DFT results

We ran HSE06 ΔSCF on r²SCAN geometries on a Ga atom (neighbours O at 1.82, 1.86, 1.89 and 1.93 Å; nearest metal Zn at 3.27 Å; 2.43 Å from the defect) at interstitial H (charge +1; as a hydroxyl; nearest metals Ga at 2.4 Å, In at 2.6 Å, In at 2.8 Å, Zn at 2.9 Å and Ga at 3.1 Å) in InGaZnO4 (amorphous, quench rate = 270 K/ps) (remark: not checked against measurements; a learned potential made the glass; without the cell's charged background, about 0.2 eV higher per unit of positive charge) and found that its core-level Ga 2p binding-energy shift (relative to its element's mean in the defect-free film) is 0.30 eV.
When interstitial C in β-Ga2O3 (C2/m, No. 12) (charge +2, atom: Ga with 3 O at 1.81 to 1.85 Å and 1 C at 1.96 Å, 2.0 Å from the defect) is calculated with r²SCAN ΔSCF (remark: such values missed their lab check, which had only other elements), the core-level Ga 2p binding-energy shift (relative to the same site in the perfect crystal) is 0.68 eV, the core-level Ga 2p binding-energy shift (relative to the mean over Ga's sites in the perfect crystal) is 0.73 eV, the initial-state part of the Ga 2p shift (relative to the same site in the perfect crystal) is 0.87 eV and the final-state (screening) part of the Ga 2p shift (relative to the same site in the perfect crystal) is -0.19 eV.